First-principles data

When a neutral yttrium-on-platinum antisite (YPt) in YRhPt in Imma, #74 (36-atom cell, chemical potentials of the pure elements) is calculated with MS-B86bl (remark: doubtful: it includes the strain energy of another functional's geometry), the formation energy E_f is 2.19 eV.

When a neutral germanium-on-silicon antisite (GeSi) in Zr2Cu2GeSiP2 in P-4m2, #115 (32-atom cell, chemical potentials of the pure elements) is calculated with PET-OMAD-S (machine-learned potential), the formation energy E_f is 0.11 eV.

We ran DFT (PBEsol) on a neutral titanium-on-scandium antisite (TiSc) (next to 4 Hf and 8 Zr) in Sc2HfZr4Ti in P4/mmm, #123 (32-atom cell, chemical potentials of the pure elements) and found that its formation energy E_f is 0.11 eV.

When a neutral H interstitial in SnZnSe2 in Pmmn (32-atom cell, from the pure elements) is calculated with DFT (PBEsol), the formation energy E_f is 1.39 eV.

We ran rev-vdW-DF2 on a neutral Sr-on-Pb antisite in SrPb2O2Cl2 in C2/m (28-atom cell, from the pure elements) (remark: doubtful: it includes the strain energy of another functional's geometry) and found that its formation energy E_f is -3.45 eV.

When a neutral tin vacancy defect (VSn) (site 3 of 3) in Sr2Mg3GaSn4 in P-4m2, #115 (30-atom cell, chemical potentials of the pure elements) is calculated with BEEF-vdW (remark: doubtful: it includes the strain energy of another functional's geometry), the formation energy E_f is 0.69 eV.

When a neutral oxygen interstitial (O_i) in Sc2InHf2N5 in C2/m, #12 (30-atom cell, chemical potentials of the pure elements) is calculated with HSE06 hybrid DFT (remark: doubtful: it includes the strain energy of another functional's geometry), the formation energy E_f is -0.56 eV.

When a neutral zirconium vacancy defect (VZr) in ZrMoSi4C6 in Pmm2, #25 (48-atom cell, chemical potentials of the pure elements) is calculated with PET-OMAD-S (machine-learned potential), the formation energy E_f is 3.35 eV.

We ran r2SCAN meta-GGA on a neutral aluminum vacancy defect (VAl) (5-fold site) in BaPtAl6 in P4/mmm, #123 (32-atom cell, chemical potentials of the pure elements) and found that its formation energy E_f is 1.37 eV.

We ran DFT (PBEsol) on a neutral sodium vacancy defect (Va_Na) (next to 2 F and 5 O) in Na2SVO4F3 in P-1, #2 (44-atom cell, chemical potentials of the pure elements) and found that its formation energy E_f is 2.67 eV.

We ran r2SCAN+D3(BJ)-ATM on a neutral palladium vacancy defect (VPd) in KPdH in Cmcm, #63 (36-atom cell, chemical potentials of the pure elements) and found that its formation energy E_f is 0.40 eV.

We ran r2SCAN meta-GGA on a neutral Sc vacancy in Sc2AsTe in P63/mmc (32-atom cell, from the pure elements) and found that its formation energy E_f is 2.53 eV.